{"formula": "GeSi4", "sg": "R3m", "case": "-0.75% uniaxial strain along [11-20]", "xc": "DFT (PBEsol)", "lattice constant a [Å]": 3.871, "lattice constant c [Å]": 47.46, "density [g/cm³]": 3.006, "mean distance to the nearest neighbour [Å]": 2.360, "shortest distance from Si to its first shell of neighbours [Å]": 2.348, "longest distance from Si to its first shell of neighbours [Å]": 2.401}
{"formula": "Nb6SiC2N3", "sg": "Amm2", "case": "-0.8% uniaxial strain along [001]", "xc": "DFT (r2SCAN)", "density of states within about 0.4 eV of the Fermi level [states/eV per atom]": 0.490, "energy relative to the unstrained cell [meV/atom]": 0.829, "uniaxial stress, positive in tension [GPa]": -2.255}
{"formula": "HfSnTe2Se2", "sg": "C2, #5", "case": "under uniaxial strain of +1.5% in the [100] direction, other dimensions fixed", "xc": "DFT (r2SCAN)", "mean distance to the nearest neighbour [Å]": 2.601, "shortest distance from Hf to its first shell of neighbours [Å]": 2.510, "longest distance from Hf to its first shell of neighbours [Å]": 2.748}
{"formula": "CoNi3Si8 (cobalt nickel silicide)", "sg": "Pmmm, #47", "case": "-2% biaxial strain parallel to (001)", "xc": "DFT (PBEsol)", "density of states within about 0.4 eV of the Fermi level [states/eV per atom]": 0.203}